rutile TiO2 with 4 Sn for Ti in 8 formula units, one quasi-random cell, stress-free by r2SCAN+rVV10 (remark: not checked against measurements) -> relative energy vs. 0.5 rutile TiO2 + 0.5 rutile SnO2 82.2 meV per formula unit